{"compound": "GeSc2SeTe3", "space_group": "Imm2", "method": "PBE", "computed smallest direct gap [eV]": 0.308}
{"compound": "hexagonal cadmium(II) sulfide", "space_group": "P6_3/mmc, No. 194", "system": "at p = 3 GPa", "method": "GW (G0W0@PBE)", "computed smallest direct gap [eV]": 1.350, "experiment": "CdS (P63mc) at ambient pressure: band gap = 2.42 eV (bulk)"}